Computed values

CaBiGa2O6 in R3 by HSE06 => max. abs. magnetic moment per O atom (within atomic spheres) 0.20 μB, max. abs. magnetic moment per Bi atom (within atomic spheres) 0.11 μB